Calculated properties

Task: estimate the GFN1-xTB (tight binding) result for trigonal Si<sub>4</sub>Ge<sub>3</sub>Sn (P3m1, #156).
Answer: density of electronic states g(E) within roughly 0.4 eV on either side of the Fermi level 0.125 states/eV per atom

Q: What does PBEsol give for rhombohedral TaMo<sub>3</sub> (R-3m, #166)?
A: The density of electronic states g(E) within roughly 0.4 eV on either side of the Fermi level is 0.524 states/eV per atom.

Q: What does r2SCAN+rVV10 give for HfPtSe3Te (Pm)?
A: The density of electronic states g(E) within roughly 0.4 eV on either side of the Fermi level is 0.177 states/eV per atom.

Task: estimate the optB88-vdW result for a neutral Se-on-Pt antisite defect in trigonal TaPtSe<sub>4</sub> (P-3m1, #164) (calculated in a cell of 24 atoms).
Answer: density of electronic states g(E) within roughly 0.4 eV on either side of the Fermi level 0.351 states/eV per atom

Q: What does PBE+D3(BJ) give for a neutral S vacancy in TaWSSe3 (P3m1) (24-atom cell) (remark: doubtful)?
A: The density of electronic states g(E) within roughly 0.4 eV on either side of the Fermi level is 0.348 states/eV per atom.

Q: What does PBE give for a neutral Hf vacancy in rock-salt HfC (calculated in a cell of 32 atoms)?
A: The density of electronic states g(E) within roughly 0.4 eV on either side of the Fermi level is 0.247 states/eV per atom.

Q: What does PBE give for trigonal HfMoC (P31m, #157)?
A: The density of electronic states g(E) within roughly 0.4 eV on either side of the Fermi level is 0.520 states/eV per atom.

Q: What does RPBE give for the neutral Nb self-interstitial in tetragonal BaPbNb<sub>2</sub>O<sub>6</sub> (P4/mmm, #123) (calculated in a cell of 30 atoms)?
A: The density of electronic states g(E) within roughly 0.4 eV on either side of the Fermi level is 0.324 states/eV per atom.

Task: estimate the PBEsol result for rhombohedral MgSiAs<sub>2</sub> (R-3m, #166).
Answer: density of electronic states g(E) within roughly 0.4 eV on either side of the Fermi level 0.390 states/eV per atom

Q: What does PBEsol give for neutral O in an interstitial position in orthorhombic W<sub>2</sub>Ta<sub>3</sub> (Fmmm, #69) (calculated in a cell of 35 atoms)?
A: The density of electronic states g(E) within roughly 0.4 eV on either side of the Fermi level is 0.712 states/eV per atom.

Task: estimate the PBE result for a Zr-for-W substitution in D019 WCo<sub>3</sub> (1 in every 6 substituted) (remark: doubtful: the average over energy may be far from the value at the Fermi level itself, and can even change the other way).
Answer: density of electronic states g(E) within roughly 0.4 eV on either side of the Fermi level 0.861 states/eV per atom and spin polarization around the Fermi energy -12.89 %

Q: What does PBEsol give for a Nb-for-Mo substitution (next to 4 Mo and 4 W) in monoclinic WMo<sub>2</sub> (C2/m, #12) (1 in every 24 substituted)?
A: The density of electronic states g(E) within roughly 0.4 eV on either side of the Fermi level is 0.565 states/eV per atom.

Task: estimate the PBEsol result for orthorhombic Ti<sub>2</sub>GaAl (Pmmm, #47) (biaxially strained by +1% in the (001) plane (tetragonal {100})).
Answer: density of electronic states g(E) within roughly 0.4 eV on either side of the Fermi level 0.822 states/eV per atom

Task: estimate the PBEsol result for a neutral C vacancy (site 2 of 4) in trigonal Ti<sub>3</sub>Ta<sub>3</sub>Al<sub>2</sub>C<sub>4</sub> (P3m1, #156) (calculated in a cell of 48 atoms).
Answer: density of electronic states g(E) within roughly 0.4 eV on either side of the Fermi level 0.403 states/eV per atom

Task: estimate the PBE result for a Ni-for-Rh substitution in cubic CaRh<sub>2</sub> (Fd-3m, #227) (1 in every 16 substituted).
Answer: density of electronic states g(E) within roughly 0.4 eV on either side of the Fermi level 1.011 states/eV per atom

Task: estimate the PBEsol result for a N-for-C substitution in hexagonal Sr<sub>2</sub>Sc<sub>2</sub>CAs<sub>2</sub> (P-6m2, #187) (1 in every 4 substituted).
Answer: density of electronic states g(E) within roughly 0.4 eV on either side of the Fermi level 0.379 states/eV per atom